Computed values

crystal & symmetry & case & method & remark & surface energy γ [J/m2] \\
\hline
CuLi$_3$Cl$_4$ (11-20) surface & #160 & 9.5 Å slab & r2SCAN+D3(BJ) & - & 0.34 \\
Zn$_6$Se$_5$Te (10-10) surface & #157 & 18.1 Å slab & PBEsol+D3 & doubtful: it includes the strain energy of another functional's geometry & 0.59 \\
CaRhBi & Pnma & (010) surface, 9.3 Å film & DFT-PBEsol & - & 0.85 \\
orthorhombic LaTiO3 & Pnma & (100) surface, 5.6 Å film & DFT-PBEsol & - & 1.21 \\
Cu$_7$Pd$_2$ (0001) surface & #162 & 12.5 Å slab & MEAM (force field) & - & 0.97 \\
Al$_2$AgAu$_2$Ca (11-20) surface & #164 & 11.1 Å slab & DFT-PBEsol & - & 1.12 \\
AuHfN (100) surface & #59 & 9.2 Å slab & DFT-r2SCAN & - & 1.68 \\
zinc orthosilicate (101) surface & #121 & 4.0 Å slab & DFT-HSE06 & - & 0.71 \\
ZnCoRhTi (110) surface & #216 & 8.3 Å slab & PET-OMat-S (machine-learned potential) & - & 1.96 \\
AlIn$_2$F$_6$ (010) surface & #12 & 7.2 Å slab & SevenNet-l3i5 (machine-learned potential) & - & 0.12 \\
InAg$_2$Ca (110) surface & #225 & 4.9 Å slab & PET-OMAD-S (machine-learned potential) & - & 0.62 \\
CuBa$_2$O$_4$ (001) surface & #139 & 19.1 Å slab & DFT-HSE06 & doubtful: it includes the strain energy of another functional's geometry & 0.34 \\
cadmium diarsenide (100) surface & #33 & 10.3 Å slab & mBEEF & doubtful: it includes the strain energy of another functional's geometry & 0.29 \\
Ca$_2$SrBaSb$_2$O (100) surface & #107 & 12.0 Å slab & DFT-PBEsol & - & 0.93 \\
SnAg$_2$S$_2$Te (100) surface & #36 & 12.3 Å slab & GAM & doubtful: it includes the strain energy of another functional's geometry & 0.16 \\
WLiNa$_3$O$_5$ (010) surface & #2 & 11.4 Å slab & DFT-HSE06 & - & 0.77 \\
Ag$_2$PdBa (11-20) surface & #166 & 4.6 Å slab & DFT-PBEsol & - & 0.81 \\
HfPo (11-20) surface & #194 & 9.3 Å slab & DFT-HSE06 & doubtful: it includes the strain energy of another functional's geometry & 0.70 \\
Zr$_2$CSi (100) surface & #31 & 9.6 Å slab & DFT-PBEsol & - & 1.76 \\
AgYSe$_2$ (11-20) surface & #164 & 8.0 Å slab & DFT-HSE06 & - & 0.54 \\
Ru3CoAl4 & I4/mmm & (100) surface, 4.2 Å film & SevenNet-l3i5 (machine-learned potential) & - & 2.12 \\
orthorhombic PdTi martensite (100) surface & - & 13.6 Å slab & DFT-HSE06 & doubtful: it includes the strain energy of another functional's geometry & 1.86 \\
MgZn2SSe2 & I-4m2 & (100) surface, 6.0 Å film & DFT-PBEsol & - & 0.49 \\
ZnHgO$_2$ (11-20) surface & #166 & 4.8 Å slab & DFT-HSE06 & - & 0.37 \\